First-principles data

1. dissociation step *Mo(CO)6 → *Mo(CO)5 + *CO on O/Mo(321) with 10.8 O atoms per nm² already on the surface, 1.67 nm² surface supercell: harmonic transition-state theory on r²SCAN+rVV10//rev-vdW-DF2 (remark: the same calculation in rev-vdW-DF2 missed its lab check on clean surfaces' barriers; the layer rearranges into a higher form than its reference, and a lower one may exist; any barrier to entering the layer is left out; may be too fast, as any rise to the separated fragments isn't counted) log10 of the reactive uptake coefficient at 300 °C, excluding site blocking by the layer -1.8